a P6₃/mmc La(0001) contact on Fm3̄m CaO(100) was studied in r2SCAN+rVV10 with HSE06 band edges (remark: this method failed a lab check: a barrier's change between two metals on one substrate), where its electron injection barrier equals 1.00 eV and its hole injection barrier equals 4.31 eV. Within r2SCAN with hybrid band edges, the a-Ge₂Sc₂O₇/GaN insulator-semiconductor interface (remark: a learned potential made the glass; this method failed a lab check: barrier for electrons) is found to have a conduction band offset E_c(insulator) − E_c(semiconductor) of 1.66 eV. Within r2SCAN+rVV10 with HSE06 band edges, a Fm3̄m ScSe(100) contact on Fm3̄m LaN(100) (remark: this method failed a lab check: a barrier's change between two metals on one substrate) is found to have an electron injection barrier of -0.600 eV and a hole injection barrier of 1.24 eV. Within r2SCAN with HSE06 band edges, a ZrSi₂/Ga₂AsSb(110) Schottky contact (remark: this method failed a lab check: a barrier's change between two contacts on one III–V crystal; this method failed a lab check: a barrier's change between two nitrides or other such compounds on Si or Ge) is found to have an electron injection barrier of -0.0699 eV and a hole injection barrier of 0.481 eV.